r²SCAN+rVV10 run on HCl on clean Ni(111), 1.20 intact molecules per nm² (remark: at best metastable, as a reacted form is lower in r2SCAN+rVV10) finished: shortest bond from adsorbate Cl to surface Ni = 2.54 Å, largest change in Cl-H bond length on adsorption = 0.015 Å